DFT results

With PBEsol, we obtain for ordered Sr0.25Ca0.75O3 (C2, monoclinic) a hole mass (harmonic mean over directions) of 2.095 m_e and a median energy of the optical transitions of 9.748 eV. Calculations on the barium ytterbium tantalum oxide Ba2YbTaO6 (Fm-3m, cubic) with HSE06 (remark: 4f levels left out) yield a computed smallest direct gap of 4.968 eV. With HSE06, we obtain for ordered K0.5Li0.5NbS3 (R3, rhombohedral) (+1% biaxial strain in the (10-10) plane) a computed band gap of 2.01 eV. With LDA, we obtain for tetragonal indium(II) telluride a reflectance at 589 nm of 54.34 %, a refractive index at 589 nm of 5.269, an extinction coefficient at 589 nm of 2.618, a refractive index at 193 nm of 0.853 and an extinction coefficient at 193 nm of 2.155. With rev-vdW-DF2, we obtain for CN2OTe2 (P212121, orthorhombic) an onset of strong absorption (10 per μm) of 1.178 eV, a reflectance at 589 nm of 11.39 %, a refractive index at 589 nm of 1.665, an extinction coefficient at 589 nm of 0.643, a refractive index at 193 nm of 1.905 and an extinction coefficient at 193 nm of 1.363. With MACE-MPA-0 (machine-learned potential), we obtain for MgY2O4 (Cmce) a lowest optical phonon at the zone centre (negative if imaginary) of -146.3 cm⁻¹. With PBE, we obtain for the yttrium nickel silicide Y3Ni4Si4 (Immm, orthorhombic) a largest spin moment on one atom of 0.000 μB. Calculations on the palladium cobalt silicide PdCo2Si4 (R-3m, rhombohedral) with mBEEF yield a density of states within about 0.2 eV of the Fermi level of 0.448 states/eV per atom.